Q: What does LDA (VWN) give for a Cr(111) slab (Im-3m) (6.5 Å thick) (remark: doubtful: it includes the strain energy of another functional's geometry)?
A: The E_surf is 4.09 J m-2.
Experiment gives Cr (bcc, Im-3m) a mean surface energy of 2.2 J/m².

Task: estimate the RPBE+D3 result for Al2SbAs (P-4m2).
Answer: Debye temperature (elastic) 327.8 K